Computed values

compound  symmetry  case  theory  work function [eV]
TaC  -  (11-20) film, about 8 Å thick, with Nb for the outermost Ta  PBE  3.7
Pt$_2$GaSb  Pmn2$_1$  (100) face, 3.8 Å film  WC  4.4
ZrMoIr$_2$Si$_2$  Pmc2$_1$  (010) face, 7.2 Å film  PBEsol  4.0
WMoTe$_4$  Pmn2$_1$  two-dimensional crystal, 2 layers  PBE  4.3
Ti2Te2P  R-3m  sheet, 2 layers  r2SCAN+rVV10  5.1
AgAl  R-3m  (10-10) surface, 4.2 Å film  PBEsol  4.5
Mn$_3$S$_2$Se  Immm  (010) face, 4.9 Å film  revPBE  4.3
CoPtGeSi  P21  (100) surface, 14.4 Å film  PBEsol  4.7